formula, symmetry, system, method, "near-Fermi-level density of states (DOS, window half-width ≈ 0.4 eV) [states/eV per atom]", spin polarization ratio near the Fermi energy [%], net spin magnetic moment per cell [Bohr magnetons], maximum spin magnetic moment on a single atom [Bohr magnetons]
B20 PtAl, P213, "Mn substituting for Pt, 1 in 16", HSEsol, 0.120, -28.05, 4.339, 4.102